First-principles data

formula, symmetry, system, theory, remark, result
orthorhombic hafnium oxide (HfO2), No. 29, titanium–scandium defect pair (Ti_Hf–Sc_Hf), DFT (r2SCAN), some electrons of Sc_Hf–Ti_Hf(-6) may be the host's own; Sc_Hf–Ti_Hf(-6) may not be converged, metastable (5-/6-) transition level above the valence band 5.04 eV
tetragonal AgBaSF, No. 129, "sulfur-site nitrogen, at the allowed chemical potentials that minimize its formation energy", r2SCAN with HSE06 band edges, -, defect formation energy with EF halfway between the VBM and CBM 4.70 eV
orthorhombic cesium yttrium cadmium selenide (CsYCdSe3), No. 63, "selenium-site fluorine, Wyckoff site 8f, x = 0, y = 0.38, z = 0.54, optimal growth conditions for forming this defect", r2SCAN+rVV10 with HSE06 band edges, further charges may be stable, energy of formation for net charge +1 with the electron chemical potential at the VBM -0.07 eV; energy of formation for net charge 0 with the electron chemical potential at the VBM 1.94 eV; energy of formation for net charge -1 with the electron chemical potential at the VBM 3.89 eV
monoclinic In2Se2S, No. 12, "interstitial hydrogen, at the allowed chemical potentials that minimize its formation energy", r2SCAN+rVV10 with HSE06 band edges, "The perfect crystal gains by a distortion that a defect or a carrier set off in another calculation, so it is probably unstable at 0 K, and these numbers are for the undistorted form", defect formation energy with EF halfway between the VBM and CBM 0.74 eV